DFT results

crystal & symmetry & functional & result \\
\hline
nickel phosphorus triselenide (NiPSe$_3$) & C2/m, no. 12 & r2SCAN+rVV10 & ρ 5.05 g/cm3; ΔE vs. competing phases -41 meV per atom; cohesive energy 3.59 eV atom⁻¹ \\
CaRh2As2 & P3221 & PBEsol & mean atomic volume 19.2 Å3/atom \\
La3Y2Sb3As & P63/mcm & the learned potential PET-MAD, at its own relaxed structure and not DFT's & V$_0$ (MLIP-relaxed structure) 29.44 Å3/atom; formation energy from a machine learning potential at its own optimized geometries -1.333 eV atom⁻¹; MLIP energy above competing phases (MLIP-relaxed structures) 105 meV per atom \\
Li$_2$Fe$_4$O$_7$ & P2$_1$, no. 4 & HSE06 & ΔH$_f$ -1.83 eV atom⁻¹ \\